Calculated properties

Calculations on a neutral S-on-Mo antisite (S_Mo) (next to 3 S and 3 Se) in ordered MoS₀.₅Se₁.₅ (No. 156) (24-atom supercell) with PBE+D3(BJ) yield an average displacement of first-nearest-neighbor atoms away from the defect site of 0.085 Å and a largest host-atom relaxation distance of 0.124 Å. Calculations on Ni substituting for Fe in FeSb3 (Im-3) (1 in 8) with DFT-PBEsol yield a lattice constant a of 9.038 Å, a mean dopant-site bond length (CN = 6) of 2.544 Å and an atomic volume change ΔΩ/Ω_0 of -0.147 %.